Relaxed structures from a DFT study of Mn substituting for Co at the coincidence interface of B20 CoSi(001) with Ti-terminated TiN(111)

They can include metastable forms and reference structures, such as a clean host or a free molecule. Learned potentials proposed many of the starting structures, and made any amorphous part.

A periodic cell (Co71MnN45Si72Ti60, net moment 3.7 μB), relaxed in r2SCAN with the first 54 atoms held:
249
Lattice="8.7644 0 0 -4.3822 13.1466 0 -0.7296 0.1152 23.0593" pbc="T T T"
N 1.45 0.997 18.618
N 7.294 0.954 18.637
N 2.917 3.534 18.581
N 0.014 3.611 18.566
N 5.823 3.569 18.634
N -1.472 6.168 18.585
N 1.44 6.208 18.599
N 4.365 6.162 18.616
N 4.38 0.949 18.683
N -2.945 8.817 18.679
N -0.006 8.824 18.674
N 2.901 8.774 18.662
N -1.475 11.44 18.699
N -4.361 11.509 18.673
N 1.457 11.472 18.734
Ti 2.895 5.268 19.647
Ti -1.435 2.768 19.661
Ti -1.472 7.897 19.737
Ti 2.973 10.552 19.706
Ti 0.004 0.122 19.779
Ti 2.877 0.099 19.753
Ti 4.371 2.693 19.843
Ti 1.453 2.789 19.82
Ti 5.835 5.296 19.815
Ti -0.015 5.352 19.8
Ti 4.337 7.865 19.83
Ti -2.953 10.542 19.849
Ti 1.444 7.903 19.906
Ti -0.01 10.596 19.942
Ti 1.472 13.241 19.915
Co -0.924 4.048 21.729
Co 3.558 4.154 21.725
Si 2.731 1.835 21.796
Si -1.687 6.347 21.818
Si 2.69 6.474 21.803
Si 6.923 1.785 21.872
Co -0.784 8.612 21.863
Co 3.519 8.699 21.856
Co -0.718 12.825 21.891
Co 3.406 12.785 21.879
Si -1.666 10.73 22
Si 2.469 10.727 22.034
Si 1.313 4.169 22.196
Si -3.056 12.839 22.184
Si 5.69 4.057 22.405
Si -3.041 8.518 22.393
Co 0.435 1.923 22.494
Co 0.453 6.366 22.608
Co 4.849 6.366 22.59
Si 1.326 8.508 22.609
Co 4.795 1.92 22.721
Co -3.926 10.729 22.677
Si 1.307 12.811 22.71
Co 0.402 10.696 22.89
Co -1.053 5.252 0.841
Co 3.328 5.254 0.804
Co 3.284 0.829 0.852
Co 7.747 0.876 0.946
Si -0.148 3.097 0.878
Si 4.182 3.121 0.884
Si -0.159 7.493 0.943
Si 4.233 7.509 0.929
Co -1.081 9.612 0.97
Co 3.345 9.643 1.016
Si -0.197 11.879 1.047
Si 4.235 11.863 1.019
Si 1.19 0.904 1.706
Si 1.206 5.282 1.669
Si 5.57 5.281 1.673
Si 5.563 0.913 1.781
Co 2.07 3.028 1.751
Co 6.469 3.044 1.78
Co -2.305 7.415 1.795
Co 2.086 7.426 1.813
Si -3.194 9.671 1.779
Si 1.196 9.659 1.863
Co -2.311 11.803 1.868
Co 2.08 11.819 1.908
Co -0.118 3.968 3.03
Co 4.247 3.963 3.031
Si 3.363 1.73 3.121
Si 7.769 1.735 3.14
Si -0.996 6.094 3.103
Si 3.391 6.097 3.095
Co -0.142 8.33 3.109
Co 4.263 8.337 3.106
Co -0.15 12.749 3.132
Co 4.268 12.744 3.133
Si -1.01 10.484 3.198
Si 3.397 10.496 3.208
Si 2.009 3.91 3.903
Si 6.396 3.912 3.907
Co 1.144 1.767 3.997
Co 5.518 1.766 3.999
Co 1.141 6.148 3.967
Co 5.525 6.145 3.965
Si -2.364 8.289 3.962
Si 2.021 8.287 3.967
Si -2.382 12.676 3.996
Si 2.005 12.68 4.003
Co -3.235 10.531 4.054
Co 1.134 10.536 4.059
Co -1.046 5.225 5.242
Co 3.329 5.224 5.231
Co 3.321 0.848 5.291
Co 7.717 0.845 5.289
Si -0.185 3.082 5.289
Si 4.193 3.082 5.28
Si -0.179 7.467 5.325
Si 4.216 7.47 5.323
Co -1.06 9.615 5.328
Co 3.336 9.608 5.321
Si -0.191 11.85 5.382
Si 4.205 11.85 5.379
Si 5.572 0.879 6.149
Si 1.187 5.276 6.092
Si 5.586 5.262 6.083
Si 1.172 0.886 6.165
Co 2.043 3.011 6.163
Co 6.46 3.016 6.151
Co -2.317 7.423 6.188
Co 2.055 7.427 6.18
Si -3.191 9.659 6.2
Si 1.191 9.664 6.18
Co 2.068 11.801 6.247
Co -2.338 11.789 6.272
Co 4.27 3.942 7.381
Co -0.117 3.952 7.413
Si 3.386 6.097 7.436
Si 3.373 1.7 7.501
Si -1.001 6.085 7.509
Co -0.12 8.345 7.48
Co 4.268 8.341 7.503
Co -0.106 12.707 7.513
Co 4.254 12.738 7.524
Si 7.758 1.71 7.586
Si -1.009 10.482 7.605
Si 3.375 10.476 7.586
Si 1.993 3.884 8.249
Co 5.554 1.736 8.343
Si 6.428 3.889 8.271
Co 1.109 6.142 8.323
Co 5.541 6.106 8.284
Si 2.019 8.258 8.335
Co 1.082 1.788 8.443
Si -2.358 8.237 8.365
Si -2.412 12.638 8.413
Si 2.047 12.666 8.417
Co -3.315 10.511 8.546
Co 1.154 10.496 8.459
Co 3.328 5.182 9.474
Co 3.317 0.819 9.605
Si 4.227 3.07 9.628
Co -0.998 5.135 9.659
Co -1.017 9.508 9.697
Si 4.269 7.314 9.781
Co 7.744 0.808 9.873
Mn 3.343 9.508 9.899
Si -0.159 11.844 9.927
Si -0.129 7.347 9.955
Si -0.13 3.045 10.225
Si 5.401 5.126 10.332
Si 4.254 11.739 10.286
Si 1.263 5.138 10.366
Si 5.421 0.951 10.484
Co 2.213 3.054 10.457
Co 6.327 3.076 10.474
Co -2.298 7.147 10.519
Co 2.114 7.285 10.486
Si 1.286 0.918 10.577
Si -3.075 9.379 10.596
Si 1.101 9.556 10.568
Co -2.254 11.738 10.632
Co 1.974 11.822 10.615
Ti 4.392 2.7 12.438
Ti 2.911 5.34 12.423
Ti 2.919 0.096 12.522
Ti -0.03 5.41 12.496
Ti 4.373 8.032 12.459
Ti -1.499 8.07 12.539
Ti 1.415 2.693 12.607
Ti 7.316 2.678 12.601
Ti 1.458 8.048 12.629
Ti 2.902 10.606 12.595
Ti -0.027 10.652 12.562
Ti -4.382 13.161 12.557
Ti 5.896 5.391 12.659
Ti -2.961 10.666 12.713
Ti 1.491 13.178 12.709
N 4.383 4.462 13.632
N -0.011 1.797 13.749
N 2.925 1.84 13.675
N 5.834 1.835 13.728
N -1.441 4.436 13.685
N 1.451 4.497 13.662
N -0.019 7.127 13.684
N 2.923 7.113 13.683
N 5.831 7.165 13.709
N -0.013 12.376 13.736
N 4.357 9.726 13.766
N -1.484 9.772 13.75
N 1.447 9.771 13.785
N 2.933 12.33 13.802
N -2.919 12.401 13.783
Ti 1.461 0.965 14.94
Ti 4.368 0.972 14.95
Ti -0.015 3.611 14.926
Ti 2.937 3.605 14.856
Ti 5.829 3.573 14.892
Ti -1.466 6.218 14.903
Ti 1.46 6.217 14.867
Ti 4.358 6.217 14.875
Ti 2.917 8.843 14.95
Ti -0.021 8.864 14.949
Ti 7.312 0.953 14.965
Ti -2.933 8.849 14.953
Ti -1.443 11.493 14.966
Ti 1.438 11.466 14.975
Ti 4.36 11.494 15.006
N 2.917 5.343 16.126
N 5.829 5.346 16.145
N -0.005 5.355 16.146
N -0.002 0.083 16.208
N 1.468 2.721 16.156
N 4.373 2.713 16.152
N 7.291 2.715 16.16
N -1.475 7.968 16.185
N 1.444 7.972 16.187
N 4.369 7.963 16.178
N -2.925 10.594 16.225
N -0.013 10.593 16.231
N 2.908 10.584 16.221
N -1.455 13.223 16.204
N 1.443 13.221 16.218
Ti 0.008 1.829 17.407
Ti 2.916 1.835 17.418
Ti 5.826 1.821 17.422
Ti 1.443 4.449 17.357
Ti 4.393 4.445 17.399
Ti -1.481 4.473 17.403
Ti -0.003 7.086 17.416
Ti 2.905 7.092 17.417
Ti 5.817 7.08 17.425
Ti -2.931 12.331 17.435
Ti -1.467 9.726 17.487
Ti 1.436 9.721 17.487
Ti 4.373 9.709 17.472
Ti 0.006 12.333 17.509
Ti 2.905 12.36 17.476

A periodic cell (Co71MnN45Si72Ti60, net moment 5.1 μB), relaxed in r2SCAN with the first 54 atoms held:
249
Lattice="8.7644 0 0 -4.3822 13.1466 0 -0.7296 0.1152 23.0593" pbc="T T T"
N 1.45 0.997 18.618
N 7.294 0.954 18.637
N 2.917 3.534 18.581
N 0.014 3.611 18.566
N 5.823 3.569 18.634
N -1.472 6.168 18.585
N 1.44 6.208 18.599
N 4.365 6.162 18.616
N 4.38 0.949 18.683
N -2.945 8.817 18.679
N -0.006 8.824 18.674
N 2.901 8.774 18.662
N -1.475 11.44 18.699
N -4.361 11.509 18.673
N 1.457 11.472 18.734
Ti 2.895 5.268 19.647
Ti -1.435 2.768 19.661
Ti -1.472 7.897 19.737
Ti 2.973 10.552 19.706
Ti 0.004 0.122 19.779
Ti 2.877 0.099 19.753
Ti 4.371 2.693 19.843
Ti 1.453 2.789 19.82
Ti 5.835 5.296 19.815
Ti -0.015 5.352 19.8
Ti 4.337 7.865 19.83
Ti -2.953 10.542 19.849
Ti 1.444 7.903 19.906
Ti -0.01 10.596 19.942
Ti 1.472 13.241 19.915
Co -0.924 4.048 21.729
Co 3.558 4.154 21.725
Si 2.731 1.835 21.796
Si -1.687 6.347 21.818
Si 2.69 6.474 21.803
Si 6.923 1.785 21.872
Co -0.784 8.612 21.863
Co 3.519 8.699 21.856
Co -0.718 12.825 21.891
Co 3.406 12.785 21.879
Si -1.666 10.73 22
Si 2.469 10.727 22.034
Si 1.313 4.169 22.196
Si -3.056 12.839 22.184
Si 5.69 4.057 22.405
Si -3.041 8.518 22.393
Co 0.435 1.923 22.494
Co 0.453 6.366 22.608
Co 4.849 6.366 22.59
Si 1.326 8.508 22.609
Co 4.795 1.92 22.721
Co -3.926 10.729 22.677
Si 1.307 12.811 22.71
Co 0.402 10.696 22.89
Co -1.052 5.259 0.842
Co 3.33 5.262 0.805
Co 3.284 0.836 0.854
Co 7.747 0.883 0.947
Si -0.145 3.104 0.879
Si 4.184 3.128 0.883
Si -0.158 7.501 0.943
Si 4.235 7.517 0.929
Co -1.081 9.62 0.972
Co 3.345 9.649 1.017
Si -0.195 11.886 1.046
Si 4.237 11.87 1.019
Si 1.192 0.919 1.708
Si 1.208 5.293 1.669
Si 5.572 5.293 1.674
Si 5.567 0.925 1.783
Co 2.073 3.042 1.751
Co 6.471 3.055 1.78
Co -2.303 7.427 1.795
Co 2.087 7.437 1.813
Si -3.193 9.683 1.781
Si 1.197 9.672 1.865
Co -2.311 11.815 1.871
Co 2.082 11.831 1.909
Co -0.114 3.985 3.03
Co 4.251 3.98 3.031
Si 3.369 1.747 3.122
Si 7.775 1.752 3.141
Si -0.992 6.112 3.103
Si 3.394 6.114 3.094
Co -0.14 8.346 3.109
Co 4.265 8.351 3.104
Co -0.144 12.766 3.129
Co 4.274 12.761 3.132
Si -1.006 10.502 3.2
Si 3.4 10.512 3.208
Si 2.015 3.933 3.903
Si 6.4 3.934 3.906
Co 1.15 1.793 3.995
Co 5.524 1.79 4.001
Co 1.144 6.173 3.969
Co 5.528 6.167 3.964
Si -2.361 8.312 3.967
Si 2.021 8.31 3.965
Si -2.376 12.7 3.999
Si 2.012 12.702 4.006
Co -3.235 10.552 4.055
Co 1.137 10.56 4.058
Co -1.043 5.249 5.241
Co 3.333 5.255 5.231
Co 3.331 0.876 5.294
Co 7.724 0.873 5.293
Si -0.177 3.111 5.29
Si 4.199 3.111 5.283
Si -0.177 7.496 5.33
Si 4.222 7.5 5.32
Co -1.055 9.642 5.327
Co 3.326 9.627 5.319
Si -0.18 11.877 5.386
Si 4.212 11.874 5.38
Si 1.19 5.307 6.09
Si 5.593 5.298 6.086
Si 1.186 0.928 6.164
Si 5.587 0.916 6.153
Co 2.052 3.047 6.168
Co 6.469 3.053 6.16
Co -2.31 7.453 6.194
Co 2.055 7.458 6.199
Si -3.179 9.705 6.22
Si 1.193 9.706 6.193
Co -2.322 11.844 6.262
Co 2.076 11.826 6.254
Co -0.113 4.001 7.413
Co 4.285 3.979 7.389
Si 3.4 6.133 7.428
Si 3.383 1.738 7.511
Si -1.002 6.13 7.518
Co -0.096 8.38 7.492
Co 4.253 8.366 7.48
Co -4.486 12.783 7.51
Co -0.087 12.759 7.508
Si 7.774 1.751 7.588
Si -1.015 10.518 7.636
Si 3.392 10.519 7.616
Co 5.566 1.786 8.349
Si 1.996 3.917 8.256
Si 6.439 3.939 8.279
Co 1.105 6.193 8.328
Co 5.539 6.154 8.287
Si -2.351 8.305 8.366
Si 2.025 8.308 8.362
Si -2.385 12.686 8.416
Si 2.057 12.707 8.412
Co 1.097 1.829 8.452
Mn -3.265 10.564 8.509
Co 1.14 10.558 8.457
Co 3.33 5.227 9.459
Co 3.344 0.861 9.625
Si 4.237 3.114 9.65
Co -0.985 5.187 9.669
Co 3.366 9.54 9.749
Co 7.759 0.852 9.846
Si 4.252 7.403 9.76
Co -0.981 9.535 9.768
Si -0.112 7.394 10.01
Si -0.14 11.874 9.964
Si -0.12 3.086 10.249
Si 4.256 11.727 10.195
Si 5.394 5.189 10.335
Si 1.274 5.185 10.368
Si 5.467 0.995 10.488
Co 2.216 3.097 10.469
Co 6.339 3.136 10.477
Co -2.316 7.207 10.512
Co 2.141 7.303 10.504
Si 1.297 0.942 10.578
Si -3.142 9.429 10.567
Si 1.239 9.577 10.551
Co 2.013 11.867 10.621
Co -2.246 11.755 10.652
Ti 4.389 2.682 12.446
Ti 2.911 5.328 12.43
Ti 2.911 0.082 12.534
Ti -0.034 5.382 12.499
Ti 4.365 8.018 12.459
Ti -1.501 8.054 12.541
Ti -0.015 10.628 12.538
Ti -4.393 13.137 12.526
Ti 1.414 2.678 12.615
Ti 7.309 2.658 12.598
Ti 1.447 8.028 12.632
Ti 2.905 10.576 12.577
Ti 5.893 5.371 12.664
Ti -2.942 10.656 12.718
Ti 1.484 13.159 12.705
N 4.381 4.451 13.634
N -0.013 1.782 13.746
N 2.922 1.828 13.682
N 5.831 1.819 13.731
N -1.443 4.418 13.69
N 1.448 4.484 13.666
N -0.026 7.105 13.688
N 2.915 7.098 13.686
N 5.825 7.15 13.705
N -1.477 9.759 13.747
N -0.017 12.355 13.733
N 4.359 9.714 13.763
N 1.449 9.757 13.785
N 2.929 12.31 13.793
N -2.925 12.391 13.781
Ti 1.455 0.953 14.94
Ti 4.366 0.963 14.95
Ti -0.019 3.602 14.929
Ti 2.935 3.594 14.859
Ti 5.826 3.56 14.893
Ti -1.471 6.211 14.907
Ti 1.457 6.204 14.87
Ti 4.356 6.207 14.877
Ti -2.937 8.838 14.949
Ti 2.917 8.833 14.946
Ti -0.025 8.852 14.944
Ti 7.31 0.941 14.96
Ti -1.444 11.48 14.966
Ti 1.436 11.451 14.969
Ti 4.359 11.481 14.995
N -0.008 5.347 16.148
N 2.915 5.336 16.129
N 5.827 5.338 16.147
N 1.466 2.713 16.157
N 4.371 2.704 16.153
N 7.29 2.705 16.16
N -1.476 7.962 16.185
N 1.444 7.967 16.187
N 4.369 7.957 16.177
N -2.926 10.588 16.224
N -0.012 10.585 16.23
N 2.908 10.577 16.217
N -4.387 13.22 16.205
N -1.457 13.215 16.204
N 1.442 13.212 16.216
Ti 0.007 1.825 17.407
Ti 2.915 1.831 17.419
Ti 5.826 1.816 17.422
Ti 1.442 4.445 17.357
Ti 4.392 4.443 17.4
Ti -1.482 4.47 17.404
Ti -0.003 7.082 17.416
Ti 2.905 7.09 17.418
Ti 5.817 7.077 17.426
Ti -2.932 12.327 17.433
Ti -1.466 9.723 17.486
Ti 1.436 9.718 17.486
Ti 4.373 9.707 17.47
Ti 0.006 12.33 17.509
Ti 2.905 12.356 17.474

A periodic cell (Co71MnN45Si72Ti60, net moment 2.5 μB), relaxed in r2SCAN with the first 54 atoms held:
249
Lattice="8.7644 0 0 -4.3822 13.1466 0 -0.7296 0.1152 23.0593" pbc="T T T"
N 1.45 0.997 18.618
N 7.294 0.954 18.637
N 2.917 3.534 18.581
N 0.014 3.611 18.566
N 5.823 3.569 18.634
N -1.472 6.168 18.585
N 1.44 6.208 18.599
N 4.365 6.162 18.616
N 4.38 0.949 18.683
N -2.945 8.817 18.679
N -0.006 8.824 18.674
N 2.901 8.774 18.662
N -1.475 11.44 18.699
N -4.361 11.509 18.673
N 1.457 11.472 18.734
Ti 2.895 5.268 19.647
Ti -1.435 2.768 19.661
Ti -1.472 7.897 19.737
Ti 2.973 10.552 19.706
Ti 0.004 0.122 19.779
Ti 2.877 0.099 19.753
Ti 4.371 2.693 19.843
Ti 1.453 2.789 19.82
Ti 5.835 5.296 19.815
Ti -0.015 5.352 19.8
Ti 4.337 7.865 19.83
Ti -2.953 10.542 19.849
Ti 1.444 7.903 19.906
Ti -0.01 10.596 19.942
Ti 1.472 13.241 19.915
Co -0.924 4.048 21.729
Co 3.558 4.154 21.725
Si 2.731 1.835 21.796
Si -1.687 6.347 21.818
Si 2.69 6.474 21.803
Si 6.923 1.785 21.872
Co -0.784 8.612 21.863
Co 3.519 8.699 21.856
Co -0.718 12.825 21.891
Co 3.406 12.785 21.879
Si -1.666 10.73 22
Si 2.469 10.727 22.034
Si 1.313 4.169 22.196
Si -3.056 12.839 22.184
Si 5.69 4.057 22.405
Si -3.041 8.518 22.393
Co 0.435 1.923 22.494
Co 0.453 6.366 22.608
Co 4.849 6.366 22.59
Si 1.326 8.508 22.609
Co 4.795 1.92 22.721
Co -3.926 10.729 22.677
Si 1.307 12.811 22.71
Co 0.402 10.696 22.89
Co -1.045 5.265 0.842
Co 3.338 5.264 0.805
Co 3.294 0.844 0.854
Co 7.757 0.887 0.947
Si -0.138 3.109 0.881
Si 4.194 3.132 0.886
Si -0.148 7.509 0.944
Si 4.242 7.524 0.929
Co -1.075 9.626 0.973
Co 3.354 9.657 1.017
Si -0.186 11.895 1.05
Si 4.246 11.878 1.021
Si 1.204 0.928 1.708
Si 1.218 5.303 1.671
Si 5.582 5.3 1.673
Si 5.577 0.934 1.784
Co 2.084 3.051 1.753
Co 6.48 3.064 1.785
Co -2.296 7.434 1.797
Co 2.095 7.449 1.814
Si -3.183 9.698 1.78
Si 1.211 9.683 1.867
Co -2.302 11.826 1.874
Co 2.091 11.843 1.912
Co -0.098 3.995 3.032
Co 4.264 3.992 3.031
Si 3.384 1.76 3.126
Si 7.791 1.766 3.144
Si -0.975 6.124 3.102
Si 3.408 6.129 3.091
Co -0.125 8.361 3.109
Co 4.285 8.366 3.104
Co -0.127 12.778 3.138
Co 4.292 12.776 3.136
Si -0.987 10.519 3.199
Si 3.418 10.531 3.208
Si 2.032 3.949 3.906
Si 6.418 3.95 3.91
Co 1.169 1.809 4.004
Co 5.539 1.807 4.002
Co 1.161 6.189 3.966
Co 5.542 6.186 3.958
Si -2.341 8.332 3.963
Si 2.043 8.33 3.968
Si -2.355 12.72 4.004
Si 2.031 12.722 4.011
Co -3.215 10.579 4.052
Co 1.157 10.58 4.059
Co -1.022 5.273 5.241
Co 3.353 5.276 5.229
Co 3.346 0.897 5.304
Co 7.75 0.894 5.298
Si -0.155 3.132 5.298
Si 4.22 3.128 5.291
Si -0.149 7.522 5.329
Si 4.241 7.523 5.318
Co -1.029 9.668 5.33
Co 3.359 9.664 5.323
Si -0.157 11.903 5.39
Si 4.238 11.903 5.391
Si 1.215 5.334 6.092
Si 5.612 5.324 6.08
Si 1.208 0.949 6.184
Si 5.606 0.944 6.159
Co 2.078 3.071 6.171
Co 6.488 3.075 6.163
Co -2.287 7.483 6.187
Co 2.075 7.492 6.183
Si -3.153 9.726 6.195
Si 1.223 9.729 6.191
Co -2.297 11.858 6.28
Co 2.101 11.852 6.265
Co -0.085 4.024 7.419
Co 4.304 4.015 7.385
Si 3.415 6.168 7.421
Si 3.398 1.767 7.549
Si -0.97 6.158 7.502
Co -0.079 8.416 7.495
Co 4.309 8.403 7.472
Co -4.452 12.793 7.545
Co -0.067 12.789 7.514
Si 7.808 1.776 7.583
Si 3.43 10.55 7.619
Si -0.965 10.551 7.624
Co 5.587 1.832 8.345
Si 2.023 3.959 8.261
Si 6.46 3.98 8.271
Co 1.141 6.229 8.316
Co 5.561 6.199 8.269
Si 2.06 8.342 8.348
Si -2.307 8.323 8.361
Si -2.346 12.715 8.45
Si 2.078 12.736 8.418
Co 1.129 1.873 8.467
Co -3.208 10.575 8.485
Co 1.17 10.586 8.464
Co 3.352 5.275 9.463
Si 4.257 3.162 9.679
Co -0.972 5.247 9.651
Si 4.278 7.457 9.734
Co -0.959 9.584 9.747
Co 3.404 9.589 9.729
Mn 3.385 0.903 9.753
Co 7.796 0.879 9.818
Si -0.088 7.445 9.976
Si -0.097 11.903 10.024
Si -0.103 3.144 10.213
Si 4.285 11.763 10.156
Si 5.416 5.25 10.316
Si 1.286 5.262 10.356
Si 5.593 1.057 10.482
Co 2.203 3.17 10.494
Co 6.379 3.217 10.478
Co -2.298 7.259 10.496
Co 2.174 7.352 10.485
Si 1.277 9.598 10.549
Si 1.268 0.97 10.595
Si -3.129 9.471 10.559
Co 2.077 11.876 10.633
Co -2.257 11.734 10.657
Ti 4.381 2.662 12.443
Ti 2.904 5.316 12.433
Ti 4.365 8.012 12.448
Ti -0.045 5.342 12.489
Ti -1.506 8.045 12.539
Ti -0.018 10.614 12.543
Ti -4.413 13.124 12.529
Ti -1.504 13.207 12.541
Ti 7.298 2.631 12.581
Ti 1.414 2.661 12.619
Ti 1.438 8.018 12.622
Ti 2.903 10.566 12.579
Ti 5.89 5.356 12.658
Ti -2.955 10.646 12.727
Ti 1.459 13.137 12.692
N 4.376 4.441 13.626
N -0.022 1.769 13.746
N 2.914 1.813 13.685
N 5.82 1.803 13.728
N -1.451 4.4 13.688
N 1.442 4.47 13.664
N -0.031 7.084 13.676
N 2.91 7.088 13.676
N 5.82 7.137 13.699
N -1.484 9.749 13.748
N -0.034 12.34 13.735
N 1.445 9.747 13.782
N 4.352 9.702 13.765
N 2.91 12.302 13.797
N -2.943 12.379 13.786
Ti 1.445 0.944 14.944
Ti 4.357 0.95 14.946
Ti 5.818 3.549 14.886
Ti -0.027 3.594 14.926
Ti 2.932 3.584 14.859
Ti -1.475 6.204 14.904
Ti 1.451 6.194 14.865
Ti 4.351 6.199 14.873
Ti -2.943 8.827 14.948
Ti -0.029 8.84 14.941
Ti 2.911 8.822 14.942
Ti 7.297 0.931 14.954
Ti 1.427 11.442 14.971
Ti -1.453 11.47 14.969
Ti 4.352 11.475 14.996
N -0.011 5.341 16.145
N 2.911 5.331 16.126
N 5.824 5.33 16.143
N 1.462 2.708 16.156
N 4.368 2.698 16.151
N 7.285 2.698 16.158
N 4.365 7.949 16.176
N -1.479 7.955 16.183
N 1.44 7.96 16.184
N -2.933 10.581 16.225
N -0.017 10.578 16.23
N 2.902 10.569 16.217
N -4.395 13.215 16.207
N -1.462 13.209 16.205
N 1.436 13.206 16.216
Ti 0.005 1.821 17.407
Ti 2.913 1.829 17.42
Ti 5.823 1.814 17.421
Ti 1.441 4.442 17.355
Ti 4.39 4.441 17.399
Ti -1.484 4.467 17.402
Ti -0.005 7.078 17.415
Ti 2.903 7.087 17.416
Ti 5.816 7.073 17.424
Ti -2.934 12.324 17.435
Ti -1.468 9.72 17.485
Ti 1.434 9.715 17.487
Ti 4.371 9.704 17.469
Ti 0.003 12.327 17.509
Ti 2.903 12.354 17.473
